## tetragonal SiS2
DFT (PBEsol) results
heat of formation: -0.66 eV atom⁻¹
observed: SiS2 (Ibam): formation enthalpy = -250.6 kJ/mol, or -0.8658 eV/atom (298 K)